{"compound": "Bi1 Ca1 In2 P1", "space_group": "P63mc, No. 186", "method": "PBE", "crystal density [g/cm3]": 5.614, "mean nearest-neighbour (NN) spacing [Å]": 2.845, "length of lattice vector a [Å]": 4.339, "c-axis lattice parameter [Å]": 18.49, "mean Bi-site bond distance (CN = 6) [Å]": 3.112}
{"compound": "Cl4 Li2 Ni1", "space_group": "Cmmm, No. 65", "method": "PBEsol", "crystal density [g/cm3]": 2.828, "mean nearest-neighbour (NN) spacing [Å]": 2.413, "length of lattice vector a [Å]": 7.174, "unit-cell parameter b [Å]": 10.05, "c-axis lattice parameter [Å]": 3.490, "mean Ni-site bond distance (CN = 6) [Å]": 2.375}
{"compound": "Al5PAs2Sb2", "space_group": "R3m", "method": "PBEsol", "crystal density [g/cm3]": 3.738, "mean nearest-neighbour (NN) spacing [Å]": 2.479, "length of lattice vector a [Å]": 4.122, "c-axis lattice parameter [Å]": 50.66, "mean Al-site bond distance (CN = 4) [Å]": 2.530}
{"compound": "WN (tungsten mononitride)", "space_group": "C2/m, No. 12", "method": "PBEsol", "crystal density [g/cm3]": 15.30, "mean nearest-neighbour (NN) spacing [Å]": 2.069, "length of lattice vector a [Å]": 4.088, "unit-cell parameter b [Å]": 3.932, "c-axis lattice parameter [Å]": 5.455, "β (conventional cell) [deg]": 101.7, "measured": "WN (hexagonal, P-6m2): density = 15940 kg/m³"}
{"compound": "Mg3P2", "space_group": "P-3m1", "method": "PBEsol", "crystal density [g/cm3]": 2.332, "mean nearest-neighbour (NN) spacing [Å]": 2.579, "length of lattice vector a [Å]": 4.137, "c-axis lattice parameter [Å]": 6.478, "mean P-site bond distance (CN = 7) [Å]": 2.671, "measured": "Mg3P2 (Ia-3): density = 2.055 g/cm³"}
{"compound": "Fe1 La1 Lu2 O6", "space_group": "Amm2, No. 38", "method": "PBE", "crystal density [g/cm3]": 7.890, "mean nearest-neighbour (NN) spacing [Å]": 2.140, "length of lattice vector a [Å]": 3.671, "unit-cell parameter b [Å]": 8.913, "c-axis lattice parameter [Å]": 8.243, "mean Fe-site bond distance (CN = 7) [Å]": 2.440}
{"compound": "V1 W1", "space_group": "I41/amd, No. 141", "method": "PBEsol", "crystal density [g/cm3]": 13.51, "mean nearest-neighbour (NN) spacing [Å]": 2.656, "length of lattice vector a [Å]": 6.138, "c-axis lattice parameter [Å]": 6.127}
{"compound": "Ag1 Cu2 Sn1", "space_group": "Fm-3m, No. 225", "system": "biaxially strained by +0.75% in the (001) plane", "method": "r²SCAN", "crystal density [g/cm3]": 9.350, "mean nearest-neighbour (NN) spacing [Å]": 2.733, "shortest Ag–neighbor distance in the first coordination shell [Å]": 2.733, "maximum first-shell bond length around silver [Å]": 2.733, "out-of-plane strain normal to (001) [%]": -1.215}
{"compound": "Ni1 O3 Sb1", "space_group": "R-3c, No. 167", "method": "PBEsol", "crystal density [g/cm3]": 7.213, "mean nearest-neighbour (NN) spacing [Å]": 1.991, "length of lattice vector a [Å]": 5.393, "c-axis lattice parameter [Å]": 12.53, "mean Sb-site bond distance (CN = 9) [Å]": 2.501}
{"compound": "Ba1 Cu1 O4 Sn1", "space_group": "I4mm, No. 107", "method": "PBEsol", "crystal density [g/cm3]": 6.707, "mean nearest-neighbour (NN) spacing [Å]": 2.106, "length of lattice vector a [Å]": 3.819, "c-axis lattice parameter [Å]": 13.02, "mean Ba-site bond distance (CN = 4) [Å]": 2.590}
{"compound": "Cu1 Zr2", "space_group": "I4/mcm, No. 140", "method": "PBEsol", "crystal density [g/cm3]": 7.406, "mean nearest-neighbour (NN) spacing [Å]": 2.694, "length of lattice vector a [Å]": 6.677, "c-axis lattice parameter [Å]": 4.949, "mean Cu-site bond distance (CN = 10) [Å]": 2.738}
{"compound": "Bi2O2ICl", "space_group": "Pmn21", "method": "r2SCAN+D3(BJ)", "crystal density [g/cm3]": 7.425, "mean nearest-neighbour (NN) spacing [Å]": 2.464, "length of lattice vector a [Å]": 3.885, "unit-cell parameter b [Å]": 7.602, "c-axis lattice parameter [Å]": 9.273, "mean O-site bond distance (CN = 3) [Å]": 2.232}